Simulation summary

Compound  Symmetry  System  Functional  Remark  Surface energy σ [J/m2]  lab value
Au5 Hf1  Cmmm  (010)-oriented surface, 12.0 Å slab  vdW-DF-C09  doubtful: it includes the strain energy of another functional's geometry  1.57  -
Hg1 In1 P1 Se1  R3m  (11$\bar{2}$0)-oriented surface, 6.3 Å slab  BEEF-vdW  doubtful: it includes the strain energy of another functional's geometry  0.41  -
Fe1 Mn1 Ta2  Fm$\bar{3}$m  (110)-oriented surface, 6.4 Å slab  r2SCAN+rVV10  doubtful: it includes the strain energy of another functional's geometry  2.99  -
Al1 Fe1 Hf1 Rh1  F$\bar{4}$3m  (110)-oriented surface, 10.8 Å slab  HSE06  doubtful: it includes the strain energy of another functional's geometry  1.97  -
As1 Au1 Sn1  C2  (100)-oriented surface, 16.7 Å slab  OFR2  doubtful: it includes the strain energy of another functional's geometry  0.49  -
Mo3 Ta2  R$\bar{3}$m  (0001)-oriented surface, 4.6 Å slab  HSE06  doubtful: it includes the strain energy of another functional's geometry  3.62  -
ZrPd2O6  P-31m  (11-20) surface, 7.6 Å film  AM05  doubtful: it includes the strain energy of another functional's geometry  1.64  -
Y2IrIn  P4/mmm  (110) surface, 12.1 Å film  r2SCAN+SOC  doubtful: it includes the strain energy of another functional's geometry  1.07  -
Cs1 I3 Yb1  Pnma  (100)-oriented surface, 8.6 Å slab  MACE-MPA-0 (machine-learned potential)  -  0.16  -
Co2 Fe1  C2/m  (110)-oriented surface, 13.6 Å slab  PET-OMat-S (machine-learned potential)  -  2.47  -
Fe3 Ga2  R$\bar{3}$m  (11$\bar{2}$0)-oriented surface, 8.1 Å slab  PET-OMat-S (machine-learned potential)  -  1.54  -
Ag1 Al2 Mn1  P4/mmm  (110)-oriented surface, 5.9 Å slab  PET-OMat-S (machine-learned potential)  -  1.34  -
Ru6 Ti5 W1  Immm  (001)-oriented surface, 12.9 Å slab  PET-OMat-S (machine-learned potential)  -  2.29  -
Ag5 Al1  P$\bar{6}$2m  (10$\bar{1}$0)-oriented surface, 12.8 Å slab  PBEsol  -  1.21  -
WPt2Cu  P4/mmm  (110) surface, 3.9 Å film  PBEsol  -  2.57  -
Cu1 Nb2 Ti1  P4mm  (110)-oriented surface, 6.9 Å slab  PET-MAD-S 1.6 (machine-learned potential)  -  2.11  -
pyrite-type plumbic oxide  -  (001)-oriented surface, 10.8 Å slab  MACE-MPA-0 (machine-learned potential)  -  0.78  -
Pd (palladium)  Fm$\bar{3}$m  (311)-oriented surface, 8.2 Å slab  r2SCAN  -  1.81  Pd (fcc, Fm-3m): mean surface energy = 2.1 J/m²
Cu2 Si2 Zr1  I4/mmm  (100)-oriented surface, 11.2 Å slab  PBEsol  -  1.96  -
SrCuMnTe3  P21/m  (010) surface, 8.3 Å film  r2SCAN  -  0.37  -
TaSn2  P6222  (0001) surface, 12.3 Å film  MACE-MPA-0 (machine-learned potential)  -  0.92  -
In2 Mg5 Sn2  C2/m  (001)-oriented surface, 18.5 Å slab  PET-MAD-S 1.6 (machine-learned potential)  -  0.66  -
Al1 Hf1 Rh1  Pnma  (100)-oriented surface, 12.6 Å slab  r2SCAN  -  2.03  -
Ga2 Pd2 Pt1 Rh1  Pmc2$_1$  (110)-oriented surface, 3.6 Å slab  HSE06  doubtful: it includes the strain energy of another functional's geometry  1.77  -
Ca1 Pt1 Sn1  P$\bar{6}$2m  (10$\bar{1}$0)-oriented surface, 19.1 Å slab  PBEsol  -  1.04  -
Ag2 Sc1 Zn1  P4mm  (110)-oriented surface, 7.0 Å slab  PBEsol  -  1.12  -
Co3 Pd1 Ti4  R$\bar{3}$m  (11$\bar{2}$0)-oriented surface, 4.2 Å slab  EAM (force field)  -  1.60  -
Co1 Ni3 Pt1  I4mm  (110)-oriented surface, 5.5 Å slab  PBEsol  -  2.51  -
Co1 Ta1  P6$_3$/mmc  (10$\bar{1}$0)-oriented surface, 4.3 Å slab  PBEsol+SOC  doubtful: it includes the strain energy of another functional's geometry  3.19  -
Au2 Gd2 Sn1  P4/mbm  (100)-oriented surface, 3.9 Å slab  PBEsol+SOC  -  1.22  -
Ge1 Ni2 Si1 Ta2  Pmc2$_1$  (010)-oriented surface, 21.2 Å slab  PBEsol  -  2.68  -
Al1 Ba2 Pt2  R$\bar{3}$m  (11$\bar{2}$0)-oriented surface, 8.7 Å slab  r2SCAN+D3(BJ)  -  0.77  -